crystal	symmetry	theory	DOS within ~0.4 eV of E_F [states/eV per atom]
Ti4PdCu	Cmmm	DFT-PBEsol	0.743
MnAlB	C2/m	AM05	0.354